Computed values

We ran DD-RSH-CAM on Sb substituting for Mg ($\mathrm{Sb_{Mg}}$) in normal spinel MgAl$_{2}$O$_{4}$ and found that its d$_{NN}$(Sb–O) at q = 0 is 2.07 Å, its off-centre displacement of the Sb atom at charge 0 is 0.39 Å, its d$_{NN}$(Sb–O) at q = -1 is 2.10 Å and its off-centre displacement of the Sb atom at charge -1 is 0.49 Å.